Calculated properties

Calculations on a regular O atom near the interface of Al2O3 on cation-terminated In0.5Ga0.5As(001) (0.6 Å into the amorphous Al2O3 from interface 1, the upper cation-terminated (001) face of In0.5Ga0.5As against Al2O3, total charge +1, reaction: H in a bond of the channel → H on the interface's O) with r²SCAN + harmonic transition-state theory (remark: one path at one site in one model; the bonds that change differ from those named; only H's modes are counted, with one too many at the saddle; no tunnelling; not checked against measurements) yield a kinetic isotope effect on the reverse rate constant, kH/kD, at 125 °C of 2.3 and a kinetic isotope effect on the reverse rate constant, kH/kD, at 400 °C of 1.6.